| Crystal | Symmetry | System | Method | c-axis lattice thermal conductivity at 300 K from the Boltzmann transport equation with HSE06 [W m⁻¹ K⁻¹] | experimental value |
|---|---|---|---|---|---|
| ordered Mg0.5Zn0.5O | #33 | temperature: 300 | DFT-HSE06 | 29.53 | - |
| rock-salt MgO | - | temperature: 300 | DFT-HSE06 | 54.32 | thermal conductivity 36 W/(m K) (filler material) |
| Ca4Bi2O9 | #165 | temperature: 300 | DFT-HSE06 | 5.02 | - |
| Ag2CdSiS4 | #82 | temperature: 300 | DFT-HSE06 | 0.70 | - |
| AgInTe2 | #122 | temperature: 300 | DFT-HSE06 | 2.39 | thermal conductivity 0.015 W/(cm K), or 1.5 W/(m K) (chalcopyrite) |
| K2PdAs2 | #63 | temperature: 300 | DFT-HSE06 | 0.84 | - |
| Cu2ZnSiSeS3 | Cm | temperature: 300 | DFT-HSE06 | 5.65 | - |
| ordered Sn0.25Si0.75Te | #160 | temperature: 300 | DFT-HSE06 | 1.87 | - |
| LuInO3 | #185 | temperature: 300 | DFT-HSE06 | 9.62 | - |
| ordered Sc0.25Al0.75N | #38 | temperature: 300 | DFT-HSE06 | 72.89 | - |
| Al2Si2O7 | #15 | temperature: 300 | DFT-HSE06 | 23.09 | - |
| CaScO(BO3) | #62 | temperature: 300 | DFT-HSE06 | 2.92 | - |